Computed values

A (11$\bar{2}$0) slab of CsEuS$_2$ (R$\bar{3}$m) (thickness t = 8.3 Å) was studied in DFT (PBEsol), where its maximum spin magnetic moment on a single atom equals 6.278 Bohr magnetons.